DFT results

reaction Mo((CH3)3CN)2Cl2* + Al(CH3)3* → Mo((CH3)3CN)2Cl* + Al(CH3)3Cl* on Mo(110); optB88-vdW//rev-vdW-DF2 (remark: this method puts whole depositions too far uphill; a pose with a barely broken bond is lower); ΔE_rxn (species adsorbed separately) 0.94 eV
methylated amorphous SiO2 as a model for SiOCH, with 2.8 Si–CH3 nm⁻² and 1.4 OH nm⁻², reaction [C4H7O2]* + Ru(tmm)(CO)3 → [C4H7O2]Ru(tmm)(CO)2* + CO (Ru(tmm)(CO)3 = tricarbonyl(trimethylenemethane)ruthenium) at a full inhibitor layer of butanoic acid (bound by nPrCOOH + OH* → C4H7O2* + H2O; 0.7 per nm²), supercell area of 1.45 nm²; rev-vdW-DF2//r2SCAN+rVV10 (remark: not checked against measurements; one patch of a glass that a learned potential made; the slab may have a lower form); reaction energy to the adsorbed products, relative to the separated reactants 0.94 eV; ΔE_rxn (separated reactants → separated products) 1.11 eV
reaction NH3* → NH2* + H* on Ru(0001) precovered with 1.9 chd per nm², 1.59 nm² cell, chd: 1,3-cyclohexadiene; RPBE//rev-vdW-DF2 (remark: not checked against measurements); ΔE_rxn (species adsorbed separately) -0.24 eV
CH2CCCH* fragmentation step giving CH2CC* + CH* on an Rh(211) slab; optB88-vdW//rev-vdW-DF2 (remark: not checked against measurements); ΔE_rxn (species adsorbed separately) -0.50 eV
loss of one H atom from adsorbed Ir(CH2CHCH2)3 to the Ir(211) surface, leaving Ir(CH2CHCH2)2(CH2CHCH)* and H*; rev-vdW-DF2 (remark: this method puts whole depositions too far uphill); ΔE_rxn (species adsorbed separately) -0.81 eV
amorphous HfO2 at 6.7 OH per nm² with surface O-MoO2Cl* formed via O-H* + MoO2Cl2 → O-MoO2Cl* + HCl, reaction MoO2Cl* + H2 → MoHO2* + HCl, supercell area of 1.19 nm²; optB88-vdW//r2SCAN+rVV10 (remark: not checked against measurements; one patch of a glass that a learned potential made; the gaseous product is hardly bound there); reaction energy to the adsorbed products, relative to the separated reactants 1.27 eV
the reaction Al(CH3)3Cl* → Al(CH3)3* + Cl* on Al/Ni-terminated NiAl(110); RPBE//rev-vdW-DF2 (remark: this method puts whole depositions too far uphill); ΔE_rxn (species adsorbed separately) 0.11 eV